DFT results

- MnMoB3 [Cmcm]: r²SCAN R at λ = 450 nm 58 %, R at λ = 550 nm 57 %, R at λ = 633 nm 59 %, R at λ = 650 nm 61 %
- Y2ScAl2 [P4/mbm]: r²SCAN R at λ = 450 nm 47 %, R at λ = 550 nm 44 %, R at λ = 633 nm 52 %, R at λ = 650 nm 55 %
- ZnCu3Zr2 [P63/mmc]: r²SCAN R at λ = 450 nm 55 %, R at λ = 550 nm 59 %, R at λ = 633 nm 62 %, R at λ = 650 nm 62 %
- Al2InSc3 [P4/mmm]: r²SCAN R at λ = 450 nm 49 %, R at λ = 550 nm 48 %, R at λ = 633 nm 51 %, R at λ = 650 nm 51 %
- AgRh4Y [F-43m]: r²SCAN R at λ = 450 nm 57 %, R at λ = 550 nm 63 %, R at λ = 633 nm 66 %, R at λ = 650 nm 68 %
- Al9Hf2Li [P4/mmm]: r²SCAN R at λ = 450 nm 62 %, R at λ = 550 nm 62 %, R at λ = 633 nm 60 %, R at λ = 650 nm 60 %
- NiMgGe [Pnma]: r²SCAN R at λ = 450 nm 42 %, R at λ = 550 nm 51 %, R at λ = 633 nm 59 %, R at λ = 650 nm 59 %
- ordered LaIn0.5Ga0.5 [Fm-3m]: r²SCAN R at λ = 450 nm 59 %, R at λ = 550 nm 63 %, R at λ = 633 nm 58 %, R at λ = 650 nm 57 %
- Cu2Pt9Mo [P4/mmm]: r²SCAN R at λ = 450 nm 68 %, R at λ = 550 nm 69 %, R at λ = 633 nm 73 %, R at λ = 650 nm 73 %
- Ti6PdSb2 [P-62m]: r²SCAN R at λ = 450 nm 47 %, R at λ = 550 nm 51 %, R at λ = 633 nm 56 %, R at λ = 650 nm 57 %
- Sn4InPt3La2 [P-4m2]: r²SCAN R at λ = 450 nm 50 %, R at λ = 550 nm 53 %, R at λ = 633 nm 49 %, R at λ = 650 nm 49 %
- Cu6Ca2As5 [I4/mmm]: r²SCAN R at λ = 450 nm 42 %, R at λ = 550 nm 48 %, R at λ = 633 nm 47 %, R at λ = 650 nm 45 %
- Rh3Sm2Ge [R-3m]: r²SCAN R at λ = 450 nm 56 %, R at λ = 550 nm 57 %, R at λ = 633 nm 59 %, R at λ = 650 nm 59 %
- Sr2Rh12P7 [P-3]: r²SCAN R at λ = 450 nm 52 %, R at λ = 550 nm 51 %, R at λ = 633 nm 54 %, R at λ = 650 nm 54 %
- ZnCrV2 [P4/mmm]: r²SCAN R at λ = 450 nm 56 %, R at λ = 550 nm 59 %, R at λ = 633 nm 63 %, R at λ = 650 nm 63 %
- Hf4GeAs3 [P-3m1]: r²SCAN R at λ = 450 nm 39 %, R at λ = 550 nm 43 %, R at λ = 633 nm 50 %, R at λ = 650 nm 51 %
- Sn2Au8Pd [Immm]: r²SCAN R at λ = 450 nm 60 %, R at λ = 550 nm 67 %, R at λ = 633 nm 70 %, R at λ = 650 nm 70 %
- VCuAu2 [P4/mmm]: r²SCAN R at λ = 450 nm 60 %, R at λ = 550 nm 63 %, R at λ = 633 nm 63 %, R at λ = 650 nm 64 %
- Ga2InRhSc4 [R-3m]: r²SCAN R at λ = 450 nm 46 %, R at λ = 550 nm 45 %, R at λ = 633 nm 46 %, R at λ = 650 nm 47 %
- ZrBi3 [Cmcm]: r2SCAN+rVV10 R at λ = 450 nm 59 %, R at λ = 550 nm 61 %, R at λ = 633 nm 60 %, R at λ = 650 nm 60 %
- AgNi3La2Si4 [P-4m2]: r²SCAN R at λ = 450 nm 45 %, R at λ = 550 nm 44 %, R at λ = 633 nm 47 %, R at λ = 650 nm 48 %
- AuNiMn2N [P4/mmm]: r²SCAN R at λ = 450 nm 45 %, R at λ = 550 nm 52 %, R at λ = 633 nm 46 %, R at λ = 650 nm 46 %
- Ni2Y3B2N3 [I4/mmm]: r²SCAN R at λ = 450 nm 28 %, R at λ = 550 nm 30 %, R at λ = 633 nm 30 %, R at λ = 650 nm 31 %
- Rh7Mg [Fm-3m]: r²SCAN R at λ = 450 nm 74 %, R at λ = 550 nm 82 %, R at λ = 633 nm 84 %, R at λ = 650 nm 84 %